Crystal  Symmetry  Case  Theory  Remark  Result
Ti$_{4}$CoNi$_{3}$Si$_{4}$  Pm  uniaxial ε_[010] = -4.5%, ε$_{⊥}$ = 0  mBEEF  -  DOS near E$_{F}$ (about ±0.4 eV) 0.539 states/eV per atom
Sc2TiN3  Cmmm  -  HSE12s  -  DOS near E$_{F}$ (about ±0.4 eV) 0.178 states/eV per atom
Sn$_{9}$Si$_{2}$C  P3m1  ε_[1$\bar{1}$00] = -2.4%, uniaxial  PBEsol  -  DOS near E$_{F}$ (about ±0.4 eV) 0.238 states/eV per atom; E$_{strain}$ 2.732 meV/atom; uniaxial tensile stress (negative in compression) -1.368 GPa
Ag$_{8}$In$_{3}$Sn  R3m  ε_[0001] = +3%, uniaxial  TASK  doubtful  DOS near E$_{F}$ (about ±0.4 eV) 0.321 states/eV per atom
Au$_{8}$InSn$_{2}$  C2/m  (001) in-plane biaxial strain of -2.25%  PBEsol  -  DOS near E$_{F}$ (about ±0.4 eV) 0.343 states/eV per atom; E$_{strain}$ 2.730 meV/atom; avg. in-plane stress (+ = tension) -0.860 GPa
IrGa4Al  I4/mcm  -3.6% biaxial strain in the (001) plane, other dimensions held  N12  -  DOS near E$_{F}$ (about ±0.4 eV) 0.344 states/eV per atom; E$_{strain}$ 39.12 meV/atom; avg. in-plane stress (+ = tension) -11.44 GPa
Ag2ZnAlTe4  No. 5  -  OFR2  -  DOS near E$_{F}$ (about ±0.4 eV) 0.531 states/eV per atom
Fe$_{2}$Co$_{5}$Ni$_{5}$  C2/m  (010) in-plane biaxial strain of +1%  BEEF-vdW  -  DOS near E$_{F}$ (about ±0.4 eV) 1.016 states/eV per atom; spin polarization near the Fermi level -66.32 %; largest on-site spin moment 2.669 μ_B
MnCoB2  Pmc21  at 6 GPa  HISS  -  DOS near E$_{F}$ (about ±0.4 eV) 0.213 states/eV per atom; spin polarization near the Fermi level -10.62 %; largest on-site spin moment 3.460 μ_B
TlRuCrO6  P312  -  TM  -  DOS near E$_{F}$ (about ±0.4 eV) 0.558 states/eV per atom; spin polarization near the Fermi level 45.46 %; largest on-site spin moment 2.071 μ_B
ScNb2O6  P21  -1% uniaxial strain along [100]  r²SCAN  -  DOS near E$_{F}$ (about ±0.4 eV) 0.377 states/eV per atom; E$_{strain}$ 0.643 meV/atom; uniaxial tensile stress (negative in compression) -1.537 GPa
VCoGe  P4/nmm  -  LAK  -  DOS near E$_{F}$ (about ±0.4 eV) 0.373 states/eV per atom
CoPtAl$_{2}$  R3  -  HSE06  -  DOS near E$_{F}$ (about ±0.4 eV) 0.399 states/eV per atom
Cu$_{4}$P$_{6}$N$_{12}$O  I$\bar{4}$3m  -  PBEsol  -  DOS near E$_{F}$ (about ±0.4 eV) 0.519 states/eV per atom; spin polarization near the Fermi level -31.82 %; largest on-site spin moment 0.512 μ_B
1T-TiSe$_{2}$  P$\bar{3}$m1  P = 4 GPa, initial space group P$\bar{3}$c1  HSE06+D3(BJ)  doubtful  DOS near E$_{F}$ (about ±0.4 eV) 0.163 states/eV per atom
FeMn$_{3}$Pt$_{3}$  P1  -  LDA  -  DOS near E$_{F}$ (about ±0.4 eV) 1.062 states/eV per atom; largest on-site spin moment 3.241 μ_B
TiCoSi  Pnma  at 8 gigapascals  r²SCAN  -  DOS near E$_{F}$ (about ±0.4 eV) 0.694 states/eV per atom
Pt$_{3}$SeS$_{3}$Te$_{2}$  P3m1  P3m1-ordered, unlike-pair fraction 67%  rev-vdW-DF2  -  DOS near E$_{F}$ (about ±0.4 eV) 0.309 states/eV per atom; energy relative to the P3m1 ordering with 33% unlike pairs -8.588 meV/atom
MnP$_{2}$  P6/mmm  -  r²SCAN  not the ground state  DOS near E$_{F}$ (about ±0.4 eV) 0.616 states/eV per atom; largest on-site spin moment 3.817 μ_B
Hf$_{4}$MoGa  P4/mcc  -  LDA (VWN)  -  DOS near E$_{F}$ (about ±0.4 eV) 0.978 states/eV per atom
ordered CuSn$_{0.5}$Si$_{0.5}$Br$_{6}$  P$\bar{1}$  -  BEEF-vdW  -  DOS near E$_{F}$ (about ±0.4 eV) 0.368 states/eV per atom
CoZr$_{4}$N$_{5}$  I4/m  magnetic ordering: ferromagnetic  OFR2  -  DOS near E$_{F}$ (about ±0.4 eV) 0.279 states/eV per atom; spin polarization near the Fermi level -7.85 %; largest on-site spin moment 2.043 μ_B
ordered Sn$_{0.5}$Ge$_{0.5}$Se$_{0.5}$Te$_{0.5}$  R$\bar{3}$m  R$\bar{3}$m-ordered, unlike-pair fraction 25%  SOGGA  -  DOS near E$_{F}$ (about ±0.4 eV) 0.102 states/eV per atom
ordered V$_{3}$Te$_{0.5}$Se$_{0.5}$  P3  at 6 gigapascals  BLYP  -  DOS near E$_{F}$ (about ±0.4 eV) 0.629 states/eV per atom